Calculated properties

In-Pd-Cu-Sn compound InPdCu2Sn8 (I4/mmm) / MACE-MPA-0 (machine-learned potential) / lowest ω_opt(Γ) (< 0 if imaginary): 42.40 1/cm
Sr4AsBiO (I4mm) / MACE-MPA-0+D3(BJ) (machine-learned potential) / lowest ω_opt(Γ) (< 0 if imaginary): 59.54 1/cm
D03 Fe3Ga (Fm-3m) / HSE12s (remark: doubtful: the run may have ended in a false, metastable or unconverged electronic or spin state) / lowest ω_opt(Γ) (< 0 if imaginary): -346.1 1/cm
gamma-TiCu, -3% biaxial strain in the (110) plane / r²SCAN / lowest ω_opt(Γ) (< 0 if imaginary): 168.7 1/cm
Mo-Ru-Ag-Al compound Mo2Ru4AgAl (R-3m), -2.4% uniaxial strain along [0001] / r²SCAN / lowest ω_opt(Γ) (< 0 if imaginary): 121.2 1/cm
lead bismuth tin oxide PbBi2SnO6 (R3) / HSE06 / lowest ω_opt(Γ) (< 0 if imaginary): 66.76 1/cm
B1 PbTe, +3.6% uniaxial strain along [111] / GFN1-xTB (tight binding) / lowest ω_opt(Γ) (< 0 if imaginary): -54.76 1/cm
BiAsSe3 (R3m), at 3 GPa / r²SCAN+D3(BJ) / lowest ω_opt(Γ) (< 0 if imaginary): 48.34 1/cm
magnesium cadmium zinc selenide MgCd3Zn2Se6 (P3m1) / r²SCAN / lowest ω_opt(Γ) (< 0 if imaginary): 23.48 1/cm / orientation-averaged phonon thermal conductivity at 300 K: 4.447 W/(m K) / κ_lat ⊥ c at 300 K: 5.065 W/(m K) / average lattice thermal conductivity of the isotopically pure crystal at 300 K: 4.563 W/(m K)
TlMgInI2Br4 (C2) / PBEsol / lowest ω_opt(Γ) (< 0 if imaginary): 26.01 1/cm / average high-frequency dielectric constant: 4.444 / orientationally averaged refractive index in the long-wavelength limit: 2.108
nickel vanadium phosphide NiVP2 (P63/mmc) / PBEsol / lowest ω_opt(Γ) (< 0 if imaginary): 132.0 1/cm / basal-plane ρ_e-ph at 300 K: 30.57 μΩ-cm / phonon resistivity ρ_ph parallel to c at T = 300 K: 17.17 μΩ-cm / electron-phonon mass enhancement parameter λ: 0.393 / mean free path of electrons at 300 K: 5.809 nm
Ti-Zn-Al compound TiZnAl (P-6m2), on the lattice of TiZnGa / r²SCAN / lowest ω_opt(Γ) (< 0 if imaginary): 106.6 1/cm / basal-plane ρ_e-ph at 300 K: 49.51 μΩ-cm / phonon resistivity ρ_ph parallel to c at T = 300 K: 14.18 μΩ-cm / electron-phonon mass enhancement parameter λ: 0.249 / mean free path of electrons at 300 K: 7.914 nm
scandium gold sulfide ScAuS2 (P3m1) / HSE06 / lowest ω_opt(Γ) (< 0 if imaginary): -75.73 1/cm
KNa2AuSe2 (Pnnm) / PBEsol / lowest ω_opt(Γ) (< 0 if imaginary): 35.44 1/cm / average high-frequency dielectric constant: 4.783 / orientationally averaged refractive index in the long-wavelength limit: 2.187
zirconium arsenide Zr2As (I4/mmm), -1% uniaxial strain along [001] / PET-OMAD-S (machine-learned potential) / lowest ω_opt(Γ) (< 0 if imaginary): 95.03 1/cm
CaMgPd2Ge2 (P-3m1) / GAM / lowest ω_opt(Γ) (< 0 if imaginary): 84.13 1/cm